Q: What does PBEsol+DMFT give for TaMoC2 in No. 187?
A: The largest screened d-shell local moment in the paramagnetic phase is 0.069 μ_B, the largest instantaneous d-shell magnetic moment is 1.707 μ_B and the quasi-particle mass in units of the bare band mass is 1.024.

Task: estimate the DFT-LDA result for C10H4N2S2 in No. 2 (+1% biaxial strain in the (010) plane).
Answer: calculated electronic band gap 1.91 eV

Task: estimate the GGA-PBEsol result for Cu7Pb in No. 225.
Answer: average DOS within approximately ±0.2 eV of the Fermi level 0.301 states/eV per atom

Q: What does HSE06 hybrid DFT give for CuInGe2O6 in No. 146 (on the lattice of CuInSi2O6)?
A: The calculated electronic band gap is 1.70 eV.

Task: estimate the optPBE-vdW result for Ti4S2Se5Te in P3m1 (on the lattice of Zr4S2Se5Te).
Answer: reflectivity R(λ = 589 nm) 34.64 %, refractive index at a wavelength of 589 nm 2.591, extinction coefficient k at 589 nm 1.721, refractive index at a wavelength of 193 nm 1.109 and extinction coefficient k at 193 nm 1.063

Task: estimate the r²SCAN+rVV10+SOC result for CaPdAl2Ge in No. 107.
Answer: average DOS within approximately ±0.2 eV of the Fermi level 0.226 states/eV per atom

Q: What does GGA-PBEsol give for RuCoCuAl in No. 99?
A: The formation enthalpy is -0.07 eV/atom.

Q: What does r²SCAN+D3(BJ) give for Ruddlesden–Popper Sr3Ru2O7 in No. 139 (-1% biaxial strain in the (110) plane)?
A: The magnetic moment is 0.34 Bohr magnetons per atom.